When WVO4 [Cmmm] is calculated with DFT (LDA), the lattice constant a is 6.582 Å, the cell length b is 6.720 Å, the c lattice constant is 2.705 Å, the crystallographic density D_x is 8.292 g cm⁻³, the average nearest-neighbor distance ⟨d_NN⟩ is 1.912 Å and the distance from vanadium to the closest atom in its first coordination shell is 1.901 Å.